Simulation summary

gas-phase addition of HF to RuOF<sub>4</sub> to form Ru(OH)F<sub>5</sub> / transition-state theory with Eckart tunneling on ωB97M-V//ωB97X-D3(BJ) (remark: not checked against measurements; spin-contaminated; needs a change of spin, so may be far slower; another path, which needs no crossing of spins, may set the rate; may be far slower at low pressure) / common logarithm of the high-pressure-limit reaction probability per collision at 100 °C on the triplet potential energy surface: -20.5 / common logarithm of the high-pressure-limit reaction probability per collision at 200 °C on the triplet potential energy surface: -16.8 / common logarithm of the high-pressure-limit reaction probability per collision at 300 °C on the triplet potential energy surface: -14.4 / common logarithm of the high-pressure-limit reaction probability per collision at 400 °C on the triplet potential energy surface: -12.6
protolytic elimination of H<sub>2</sub> from SiHCl<sub>2</sub>I + HI to form SiCl<sub>2</sub>I<sub>2</sub> in the gas phase / transition-state theory with Eckart tunneling on ωB97M-V//ωB97X-D3(BJ) (remark: this method missed its lab check on rates) / log10 of the reaction efficiency k/k<sub>coll</sub> at 100 °C in the high-pressure limit: -29.8 / log10 of the reaction efficiency k/k<sub>coll</sub> at 200 °C in the high-pressure limit: -24.4 / log10 of the reaction efficiency k/k<sub>coll</sub> at 300 °C in the high-pressure limit: -20.8 / log10 of the reaction efficiency k/k<sub>coll</sub> at 400 °C in the high-pressure limit: -18.3
the gas-phase abstraction Pt(CH3)2(cod) + Br → Pt(CH2)(CH3)(cod) + HBr, cod: 1,5-cyclooctadiene / transition-state theory with Eckart tunneling on ωB97M-V//ωB97X-D3(BJ) (remark: not checked against measurements) / log10 of the reaction efficiency k/k<sub>coll</sub> at 100 °C in the high-pressure limit: -5.3 / log10 of the reaction efficiency k/k<sub>coll</sub> at 200 °C in the high-pressure limit: -4.5 / log10 of the reaction efficiency k/k<sub>coll</sub> at 300 °C in the high-pressure limit: -4.1 / log10 of the reaction efficiency k/k<sub>coll</sub> at 400 °C in the high-pressure limit: -3.8
gas-phase addition of H<sub>2</sub>S to OsO<sub>4</sub> to form OsO<sub>3</sub>(OH)(SH) / transition-state theory with Eckart tunneling on ωB97M-V//ωB97X-D3(BJ) (remark: not checked against measurements; may be far slower at low pressure) / log10 of the reaction efficiency k/k<sub>coll</sub> at 100 °C in the high-pressure limit: -20.4 / log10 of the reaction efficiency k/k<sub>coll</sub> at 200 °C in the high-pressure limit: -17.0 / log10 of the reaction efficiency k/k<sub>coll</sub> at 300 °C in the high-pressure limit: -14.7 / log10 of the reaction efficiency k/k<sub>coll</sub> at 400 °C in the high-pressure limit: -13.0
protolytic elimination of CH<sub>4</sub> from InH<sub>2</sub>(CH<sub>3</sub>) + H<sub>2</sub> to form InH<sub>3</sub> in the gas phase / transition-state theory with Eckart tunneling on ωB97M-V//ωB97X-D3(BJ) (remark: this method missed its lab check on rates) / log10 of the reaction efficiency k/k<sub>coll</sub> at 100 °C in the high-pressure limit: -23.1 / log10 of the reaction efficiency k/k<sub>coll</sub> at 200 °C in the high-pressure limit: -19.2 / log10 of the reaction efficiency k/k<sub>coll</sub> at 300 °C in the high-pressure limit: -16.6 / log10 of the reaction efficiency k/k<sub>coll</sub> at 400 °C in the high-pressure limit: -14.7
vapor-phase oxidative addition (OA) step Co(CH<sub>2</sub>CHCH<sub>2</sub>)(CO)<sub>2</sub> + H<sub>2</sub>O → CoH(CH<sub>2</sub>CHCH<sub>2</sub>)(OH)(CO)<sub>2</sub> / transition-state theory with Eckart tunneling on ωB97M-V//ωB97X-D3(BJ) (remark: this method missed its lab check on rates; may be far slower at low pressure) / log10 of the reaction efficiency k/k<sub>coll</sub> at 200 °C in the high-pressure limit: -20.6
protolytic elimination of HBr from TaBr<sub>4</sub>I + HI to form TaBr<sub>3</sub>I<sub>2</sub> in the gas phase / transition-state theory with Eckart tunneling on ωB97M-V//ωB97X-D3(BJ) (remark: this method missed its lab check on rates) / log10 of the reaction efficiency k/k<sub>coll</sub> at 100 °C in the high-pressure limit: -8.7 / log10 of the reaction efficiency k/k<sub>coll</sub> at 200 °C in the high-pressure limit: -7.8 / log10 of the reaction efficiency k/k<sub>coll</sub> at 300 °C in the high-pressure limit: -7.2 / log10 of the reaction efficiency k/k<sub>coll</sub> at 400 °C in the high-pressure limit: -6.8
the gas-phase silylation Ti(N(CH3)2)4 + SiH2Cl2 → Ti(N(CH3)2)3(SiHCl2) + HN(CH3)2 / transition-state theory with Eckart tunneling on ωB97M-V//ωB97X-D3(BJ) (remark: not checked against measurements; part of the path wasn't followed, so the barrier may be higher) / log10 of the reaction efficiency k/k<sub>coll</sub> at 100 °C in the high-pressure limit: -16.1 / log10 of the reaction efficiency k/k<sub>coll</sub> at 200 °C in the high-pressure limit: -14.1 / log10 of the reaction efficiency k/k<sub>coll</sub> at 300 °C in the high-pressure limit: -12.7 / log10 of the reaction efficiency k/k<sub>coll</sub> at 400 °C in the high-pressure limit: -11.7
gas-phase silylation Ru(acac)2(CO)2 + SiH2Cl2 → Ru(SiHCl2)(acac)(CO)2 + Hacac, Hacac: acetylacetone (enol), acac: acetylacetonate / transition-state theory with Eckart tunneling on ωB97M-V//ωB97X-D3(BJ) (remark: not checked against measurements; part of the path wasn't followed, so the barrier may be higher) / log10 of the reaction efficiency k/k<sub>coll</sub> at 100 °C in the high-pressure limit: -17.8 / log10 of the reaction efficiency k/k<sub>coll</sub> at 200 °C in the high-pressure limit: -15.3 / log10 of the reaction efficiency k/k<sub>coll</sub> at 300 °C in the high-pressure limit: -13.7 / log10 of the reaction efficiency k/k<sub>coll</sub> at 400 °C in the high-pressure limit: -12.5
protonolysis reaction W(OH)F5(g) + H2O(g) → W(OH)2F4(g) + HF(g) / transition-state theory with Eckart tunneling on ωB97M-V//ωB97X-D3(BJ) (remark: this method missed its lab check on rates) / log10 of the reaction efficiency k/k<sub>coll</sub> at 100 °C in the high-pressure limit: -14.6 / log10 of the reaction efficiency k/k<sub>coll</sub> at 200 °C in the high-pressure limit: -12.7 / log10 of the reaction efficiency k/k<sub>coll</sub> at 300 °C in the high-pressure limit: -11.5 / log10 of the reaction efficiency k/k<sub>coll</sub> at 400 °C in the high-pressure limit: -10.6
vapor-phase conversion of SnCl<sub>2</sub> and GeH<sub>3</sub> into SnCl and GeH<sub>3</sub>Cl by an abstraction mechanism / transition-state theory with Eckart tunneling on ωB97M-V//ωB97X-D3(BJ) (remark: overstated, as the saddle lies below the reactants) / log10 of the reaction efficiency k/k<sub>coll</sub> at 100 °C in the high-pressure limit: -3.7 / log10 of the reaction efficiency k/k<sub>coll</sub> at 200 °C in the high-pressure limit: -3.8 / log10 of the reaction efficiency k/k<sub>coll</sub> at 300 °C in the high-pressure limit: -3.9 / log10 of the reaction efficiency k/k<sub>coll</sub> at 400 °C in the high-pressure limit: -3.9
protolytic elimination of HCl from WOCl<sub>4</sub> + HBr to form WOBrCl<sub>3</sub> in the gas phase / transition-state theory with Eckart tunneling on ωB97M-V//ωB97X-D3(BJ) (remark: this method missed its lab check on rates) / log10 of the reaction efficiency k/k<sub>coll</sub> at 100 °C in the high-pressure limit: -10.2 / log10 of the reaction efficiency k/k<sub>coll</sub> at 200 °C in the high-pressure limit: -8.9 / log10 of the reaction efficiency k/k<sub>coll</sub> at 300 °C in the high-pressure limit: -8.0 / log10 of the reaction efficiency k/k<sub>coll</sub> at 400 °C in the high-pressure limit: -7.4
gas-phase ligand exchange between SiH<sub>2</sub>Br<sub>2</sub> and BH<sub>3</sub> to form SiH<sub>3</sub>Br and BH<sub>2</sub>Br / transition-state theory with Eckart tunneling on ωB97M-V//ωB97X-D3(BJ) (remark: not checked against measurements) / log10 of the reaction efficiency k/k<sub>coll</sub> at 100 °C in the high-pressure limit: -10.7 / log10 of the reaction efficiency k/k<sub>coll</sub> at 200 °C in the high-pressure limit: -9.3 / log10 of the reaction efficiency k/k<sub>coll</sub> at 300 °C in the high-pressure limit: -8.5 / log10 of the reaction efficiency k/k<sub>coll</sub> at 400 °C in the high-pressure limit: -7.8
protolysis MoOF<sub>4</sub> + CH<sub>3</sub>CH(CH<sub>3</sub>)OH → MoO(CH<sub>3</sub>CH(CH<sub>3</sub>)O)F<sub>3</sub> + HF (gas phase) / transition-state theory with Eckart tunneling on ωB97M-V//ωB97X-D3(BJ) (remark: this method missed its lab check on rates) / log10 of the reaction efficiency k/k<sub>coll</sub> at 100 °C in the high-pressure limit: -6.1 / log10 of the reaction efficiency k/k<sub>coll</sub> at 200 °C in the high-pressure limit: -6.0 / log10 of the reaction efficiency k/k<sub>coll</sub> at 300 °C in the high-pressure limit: -6.0 / log10 of the reaction efficiency k/k<sub>coll</sub> at 400 °C in the high-pressure limit: -5.9
gas-phase ligand exchange between GaH(CH<sub>3</sub>)<sub>2</sub> and AlH<sub>3</sub> to form GaH<sub>2</sub>(CH<sub>3</sub>) and AlH<sub>2</sub>(CH<sub>3</sub>) / transition-state theory with Eckart tunneling on ωB97M-V//ωB97X-D3(BJ) (remark: not checked against measurements; in ωB97M-V at 300 °C it's limited by collisions, so only an upper bound; overstated, as the saddle lies below the reactants) / log10 of the reaction efficiency k/k<sub>coll</sub> at 100 °C in the high-pressure limit: 0.0 / log10 of the reaction efficiency k/k<sub>coll</sub> at 200 °C in the high-pressure limit: 0.0 / log10 of the reaction efficiency k/k<sub>coll</sub> at 300 °C in the high-pressure limit: -0.1 / log10 of the reaction efficiency k/k<sub>coll</sub> at 400 °C in the high-pressure limit: -0.4
protonolysis reaction TiI4(g) + PH3(g) → Ti(PH2)I3(g) + HI(g) / transition-state theory with Eckart tunneling on ωB97M-V//ωB97X-D3(BJ) (remark: this method missed its lab check on rates) / log10 of the reaction efficiency k/k<sub>coll</sub> at 100 °C in the high-pressure limit: -24.2 / log10 of the reaction efficiency k/k<sub>coll</sub> at 200 °C in the high-pressure limit: -19.8 / log10 of the reaction efficiency k/k<sub>coll</sub> at 300 °C in the high-pressure limit: -16.9 / log10 of the reaction efficiency k/k<sub>coll</sub> at 400 °C in the high-pressure limit: -14.8
gas-phase abstraction Mo((CH3)3CN)2(N(CH3)2)2 + H → Mo((CH3)3CN)2(CH3NCH2)(N(CH3)2) + H2 / transition-state theory with Eckart tunneling on ωB97M-V//ωB97X-D3(BJ) (remark: not checked against measurements) / log10 of the reaction efficiency k/k<sub>coll</sub> at 100 °C in the high-pressure limit: -4.0 / log10 of the reaction efficiency k/k<sub>coll</sub> at 200 °C in the high-pressure limit: -3.7 / log10 of the reaction efficiency k/k<sub>coll</sub> at 300 °C in the high-pressure limit: -3.5 / log10 of the reaction efficiency k/k<sub>coll</sub> at 400 °C in the high-pressure limit: -3.3
the gas-phase reaction Mo(MeCp)(CO)2(NO) + SiH(OSiH3)3 → MoH(CO)2(NO) + Si(OSiH3)3(cyclo[C(CH3)CHCHCHCH]), second reactant: a molecular model of a hydride; surface modeled: silica / transition-state theory with Eckart tunneling on ωB97M-V//ωB97X-D3(BJ) (remark: not checked against measurements) / log10 of the reaction efficiency k/k<sub>coll</sub> at 100 °C in the high-pressure limit: -39.7 / log10 of the reaction efficiency k/k<sub>coll</sub> at 200 °C in the high-pressure limit: -32.4 / log10 of the reaction efficiency k/k<sub>coll</sub> at 300 °C in the high-pressure limit: -28.1 / log10 of the reaction efficiency k/k<sub>coll</sub> at 400 °C in the high-pressure limit: -25.1
the gas-phase protolysis WBr3F2 + HF → WBr2F3 + HBr / transition-state theory with Eckart tunneling on ωB97M-V//ωB97X-D3(BJ) (remark: this method missed its lab check on rates; overstated, as the saddle lies below the reactants; strong spin-orbit coupling is left out) / log10 of the reaction efficiency k/k<sub>coll</sub> at 100 °C in the high-pressure limit: -1.8 / log10 of the reaction efficiency k/k<sub>coll</sub> at 200 °C in the high-pressure limit: -2.3 / log10 of the reaction efficiency k/k<sub>coll</sub> at 300 °C in the high-pressure limit: -2.6 / log10 of the reaction efficiency k/k<sub>coll</sub> at 400 °C in the high-pressure limit: -2.8